1. austenite Mn₂NiGa: r²SCAN net moment 0.10 μB per atom